When interstitial O in the Pt(111) subsurface (2.1 O/nm², most stable site at depth ≤ 2.15 Å) is calculated with rev-vdW-DF2, the ν_min(O) (lowest of 3 modes, fixed host) is 393 cm-1, the frequency ν of the second stiffest of the three localized O modes with the host held fixed is 476 cm-1 and the highest of the three O normal-mode frequencies in a rigid host is 479 cm-1.
We ran rev-vdW-DF2 on interstitial O in the Ta(110) subsurface (1.6 O/nm², most stable site at depth ≤ 2.15 Å) and found that its ν_min(O) (lowest of 3 modes, fixed host) is 309 cm-1, its frequency ν of the second stiffest of the three localized O modes with the host held fixed is 341 cm-1 and its highest of the three O normal-mode frequencies in a rigid host is 621 cm-1.